Calculated properties

As measured, SiO2 (P3221) has a band gap of 9.0 eV (quartz, approximate). Calculations on alpha-quartz SiO2 (P3221) with GGA-PBEsol yield a calculated E_gap of 5.72 eV.